First-principles data

According to r2SCAN+rVV10, the (101) facet of tetragonal LaRu₂P₂ in No. 139 (d_slab = 11.3 Å) (remark: doubtful: it includes the strain energy of another functional's geometry) has a surface energy γ of 1.83 J/m2.